Li2RaGeTe4 in I-42m; MS0; hole mass (harmonic mean over directions) 0.604 m_e
MgMnCo3O8 in C2; DFT-PBEsol; lattice constant a 9.617 Å; lattice constant b 5.559 Å; lattice constant c 6.838 Å
Hf2TaS3Te3 in Cm, atomically thin sheet, layer number N = 1; HSE03; density of states within about 0.2 eV of the Fermi level 0.375 states/eV per atom
ordered AgInSe1.5S0.5 in Pc; DFT-HSE06; energy of formation -0.55 eV per atom
(11-20)-oriented W2MoN3 surface in P-6m2, 7.1 Å slab; r2SCAN+rVV10 (remark: doubtful: it includes the strain energy of another functional's geometry); surface energy 2.36 J/m²
Rb2TiF5 in Immm, (010) surface, 12.6 Å film; r2SCAN+D3(BJ) (remark: doubtful: it includes the strain energy of another functional's geometry); surface energy 0.57 J/m²
Zr4TiNbN6 in P3m1, oxygen incorporated on the nitrogen sublattice (site 2 of 6), 1 of 24 replaced; DFT-r2SCAN (remark: doubtful: the cells may differ in a second way, such as a distortion that only some of them made, so their differences needn't come from the stated change); substitution energy -1.53 eV
(010)-oriented PdCrO4 surface in Cmmm, 9.5 Å slab; AM05; calculated band gap 0.00 eV
La3Ni2N3P2 in I4/mmm; HSE03; density of states within about 0.4 eV of the Fermi level 0.238 states/eV per atom
ZrNb5Ir2 in P-4m2; DFT (LDA); density of states within about 0.4 eV of the Fermi level 0.737 states/eV per atom
(010)-oriented CoPS surface in P21/c, 13.4 Å slab; DFT-PBEsol; surface energy 1.72 J/m²
LaYAgZn in F-43m; BEEF-vdW; density of states within about 0.4 eV of the Fermi level 1.075 states/eV per atom